DFT results

We ran r²SCAN+rVV10 on B2 HoRh(110)/cubic PbSe(100) (remark: this method failed a lab check: work of separation) and found that its ideal work of separation (W_sep) is 1.60 J/m².
We ran r²SCAN+rVV10 on trigonal HfS2(0001)/cubic SrF2(111) and found that its ideal work of separation (W_sep) is 0.24 J/m², its shortest nearest-neighbour distance across the interface is 2.99 angstrom and its interfacial dipole shift is 0.14 eV.
When monoclinic Nb2O5(001)/orthorhombic CaNb2O4(011) is calculated with r²SCAN+rVV10, the ideal work of separation (W_sep) is 2.44 J/m², the shortest nearest-neighbour distance across the interface is 1.95 angstrom and the interfacial dipole shift is 2.19 eV.
When bcc Na(110)/cubic FeNi3(100) is calculated with r²SCAN+rVV10, the ideal work of separation (W_sep) is 1.52 J/m², the shortest nearest-neighbour distance across the interface is 2.92 angstrom and the Φ(Na) − Φ(FeNi3) is -1.86 eV.
When rhombohedral Bi3Se4(0001)/tetragonal CoSn2(100) is calculated with r²SCAN+rVV10, the ideal work of separation (W_sep) is 0.42 J/m², the shortest nearest-neighbour distance across the interface is 2.86 angstrom and the Φ(Bi3Se4) − Φ(CoSn2) is 0.02 eV.
When I4/mmm MoSi2(110) on P63/mmc Cd(0001) is calculated with r²SCAN+rVV10, the ideal work of separation (W_sep) is 1.47 J/m², the shortest nearest-neighbour distance across the interface is 2.73 angstrom and the Φ(MoSi2) − Φ(Cd) is 0.36 eV.
We ran r²SCAN+rVV10 on NiAl(110) on a KCl(110) substrate (remark: this method failed a lab check: a work of adhesion's change between two substrates) and found that its separation work is 0.34 J/m², its work of adhesion (capped at twice the metal surface energy) is 0.34 J/m² and its equilibrium wetting angle θeq is 146 degrees.
When Fm-3m Ag(111) on P4/nmm Ba2OTe(001) is calculated with r²SCAN+rVV10 (remark: this method failed a lab check: work of separation), the ideal work of separation (W_sep) is 0.69 J/m².
We ran r²SCAN+rVV10 on C15 YNi2(100)/tetragonal Na2HgO2(001) (remark: this method failed a lab check: work of separation) and found that its ideal work of separation (W_sep) is 2.87 J/m².
We ran r²SCAN+rVV10 on B2 PrMg(100)/tetragonal HfO2(001) (remark: this method failed a lab check: work of separation) and found that its ideal work of separation (W_sep) is 1.56 J/m².
When hexagonal Ti5Si3(10-10)/cubic GeTe(110) is calculated with r²SCAN+rVV10 (remark: this method failed a lab check: work of separation), the ideal work of separation (W_sep) is 2.89 J/m².
When tetragonal Pb2ZrTiO6(110) [perovskite (100)]/monoclinic As2Se3(010) is calculated with r²SCAN+rVV10, the ideal work of separation (W_sep) is 0.45 J/m², the shortest nearest-neighbour distance across the interface is 2.83 angstrom and the interfacial dipole shift is 0.34 eV.
When cubic LuNiSb(110)/cubic Si(110) is calculated with r²SCAN+rVV10, the ideal work of separation (W_sep) is 2.21 J/m², the shortest nearest-neighbour distance across the interface is 2.27 angstrom and the interfacial dipole shift is -1.19 eV.
We ran r²SCAN+rVV10 on cubic SiGe(110)/orthorhombic CaZrO3(100) and found that its ideal work of separation (W_sep) is 1.96 J/m², its shortest nearest-neighbour distance across the interface is 1.70 angstrom and its interfacial dipole shift is 1.79 eV.
When Fm-3m BaTe(100) on Cmc21 Cs2S3(010) is calculated with r²SCAN+rVV10, the ideal work of separation (W_sep) is 0.30 J/m², the shortest nearest-neighbour distance across the interface is 3.34 angstrom and the interfacial dipole shift is 1.59 eV.
When Cmcm ZrSi2(010) on I41/a CaZnF4(001) is calculated with r²SCAN+rVV10 (remark: this method failed a lab check: work of separation), the ideal work of separation (W_sep) is 1.09 J/m².